With r2SCAN, we obtain for tetragonal (P42/nmc) Hf0.5Zr0.5O2 with Ti on 6.25% of the cation sites (stress-free, one quasi-random Hf15Zr15Ti2O64 cell) (remark: the same calculation in r2SCAN+rVV10 missed its lab check; the tetragonal cell is distorted, and is tetragonal only on average; the cell is held, and may deform if free; functionals disagree widely) a mean static permittivity (at fixed strain) of 39.8, a lowest principal static permittivity (at fixed strain) of 17.9, a middle principal static permittivity (at fixed strain) of 47.0 and a highest principal static permittivity (at fixed strain) of 54.7.
With LDA, we obtain for Mg-doped polar orthorhombic HfO2 (Pca2₁) with Mg on 3.12% of cation sites and charge-compensating vacancies on 1.56% of O sites ((001) thin film under 0% biaxial strain, one quasirandom Hf31MgO63 supercell) (remark: not checked against measurements) a mean static permittivity (at fixed strain) of 20.9, a static permittivity normal to the film (at fixed strain) of 21.3, a mean optical permittivity of 5.08, a static permittivity along the long axis a (at fixed strain) of 18.7, a static permittivity along b (at fixed strain) of 22.7 and a static permittivity along the polar axis c (at fixed strain) of 21.3.
Calculations on anatase TiO2 co-doped with 2 Zn and 4 Ta on Ti sites per 12 formula units (stress-free P-1 cell, most stable atomic arrangement found, axes from the ideal anatase lattice (a ≤ b), evaluated for a single domain at 0 K with strain clamped) with r2SCAN+rVV10 with PBEsol's Born charges and ε∞ (remark: this method missed its lab check) yield a mean static permittivity of 33.7, a static permittivity along a of 42.3, a static permittivity along b of 37.1 and a static permittivity along c of 21.8.
Calculations on monoclinic HfO2 (P21/c) alloyed with Y and Ta at 6.25% and 6.25% of the metal sites, respectively (coherent with the (001) plane of the polar phase at +2% biaxial strain, in its own most stable orientation, one SQS supercell (Hf28Y2Ta2O64)) with r2SCAN+rVV10 (remark: not checked against measurements) yield a mean static permittivity (at fixed strain) of 17.9, a static permittivity normal to the film (at fixed strain, with its long axis in the film's plane and its twofold axis in the film's plane) of 20.5, a mean optical permittivity of 4.58, a lowest principal static permittivity (at fixed strain) of 14.8, a middle principal static permittivity (at fixed strain) of 18.2 and a highest principal static permittivity (at fixed strain) of 20.6.
Calculations on anatase TiO2 co-doped with 1 Mg and 2 Ta on Ti sites per 8 formula units (T = 0 K, single domain, strain fixed at the zero-stress geometry, most favorable configuration found, SG Cm, ideal anatase cell axes, a ≤ b) with PBEsol (remark: the same calculation in r2SCAN+rVV10 missed its lab check; the cell is polar, so this may be a frozen ferroelectric's response) yield a mean static permittivity of 75.9, a static permittivity along a of 103, a static permittivity along b of 104 and a static permittivity along c of 21.1.
With PBEsol, we obtain for rutile TiO2 with 3 Hf for Ti in 8 formula units (one quasi-random cell, stress-free, space group Imm2, the ideal rutile cell's axes a ≤ b, single domain at 0 K and fixed strain) (remark: the same calculation in r2SCAN+rVV10 missed its lab check; the cell is polar, so this may be a frozen ferroelectric's response; undoped rutile TiO2 comes out much too soft) a mean static permittivity of 70.1, a static permittivity along a of 62.4, a static permittivity along b of 62.4 and a static permittivity along c of 85.4.
Calculations on ZrO2 (Pca2₁) doped with Ti at 6.25% of the cation sublattice ((111) thin film under -1% biaxial strain, one quasirandom Zr30Ti2O64 supercell) with r2SCAN+rVV10 (remark: not checked against measurements) yield a mean static permittivity (at fixed strain) of 26.2, a static permittivity normal to the film (at fixed strain) of 26.8, a mean optical permittivity of 5.18, a static permittivity along the long axis a (at fixed strain) of 22.3, a static permittivity along b (at fixed strain) of 28.0 and a static permittivity along the polar axis c (at fixed strain) of 28.2.
Calculations on perovskite-phase SrTiO3 with Hf occupying 1 of the Ti sites in 4 formula units ((111) film clamped to the lattice of SrRuO3, space group P1, pseudocubic axes a ≤ b ≤ c, single domain at 0 K and fixed strain) with r2SCAN+rVV10 with PBEsol's Born charges and ε∞ (remark: this method missed its lab check; a very soft mode makes the permittivity uncertain normal to the film; functionals disagree over twofold along one direction; for one orientation of the dopants; the cell is polar, so this may be a frozen ferroelectric's response; omits the quantum motion that keeps real SrTiO3 non-polar) yield a mean static permittivity of 392, a static permittivity normal to the film of 520, a static permittivity along a of 710, a static permittivity along b of 416 and a static permittivity along c of 54.9.
Calculations on Hf0.5Zr0.5O2 (Pca2₁) doped with Ce at 12.5% of the cation sublattice ((111) thin film under 0% biaxial strain, one quasirandom Hf14Zr14Ce4O64 supercell) with PBEsol (remark: not checked against measurements) yield a mean static permittivity (at fixed strain) of 27.2, a static permittivity normal to the film (at fixed strain) of 27.2, a mean optical permittivity of 5.66, a static permittivity along the long axis a (at fixed strain) of 23.5, a static permittivity along b (at fixed strain) of 29.0 and a static permittivity along the polar axis c (at fixed strain) of 28.9.
Calculations on tetragonal (P42/nmc) HfO2 with Sc on 6.25% of the cation sites and W on 3.12% of the cation sites (stress-free, one quasi-random Hf29Sc2WO64 cell) with PBEsol (remark: the same calculation in r2SCAN+rVV10 missed its lab check; linear only in small fields; functionals disagree widely) yield a mean static permittivity (at fixed strain) of 73.7, a lowest principal static permittivity (at fixed strain) of 19.7, a middle principal static permittivity (at fixed strain) of 83.9 and a highest principal static permittivity (at fixed strain) of 117.6.
Calculations on monoclinic (P21/c) ZrO2 with Ti on 12.5% of the cation sites (clamped to the polar phase's (111) plane at +2% biaxial strain, in its own lowest orientation, one quasi-random Zr28Ti4O64 cell) with LDA (remark: not checked against measurements) yield a mean static permittivity (at fixed strain) of 23.6, a static permittivity normal to the film (at fixed strain, with its long axis at about 55° to the film's normal, its twofold axis at about 55° to the film's normal and the normal within its obtuse angle) of 24.7, a mean optical permittivity of 5.75, a lowest principal static permittivity (at fixed strain) of 18.8, a middle principal static permittivity (at fixed strain) of 25.9 and a highest principal static permittivity (at fixed strain) of 26.1.
With PBEsol, we obtain for t-Hf0.5Zr0.5O2:Sr (P42/nmc) with 3.12% Sr on the cation sublattice and 1.56% charge-compensating V_O on the O sublattice (cell and ions relaxed to zero stress, single Zr16Hf15SrO63 SQS cell) (remark: the same calculation in r2SCAN+rVV10 missed its lab check; functionals disagree widely) a mean static permittivity (at fixed strain) of 66.2, a lowest principal static permittivity (at fixed strain) of 23.3, a middle principal static permittivity (at fixed strain) of 70.9 and a highest principal static permittivity (at fixed strain) of 104.3.